First-principles data

Formula	Space group	Method	Calculated band gap [eV]
rhombohedral Cd<sub>3</sub>GeS<sub>4</sub>	R3m	r2SCAN meta-GGA	0.0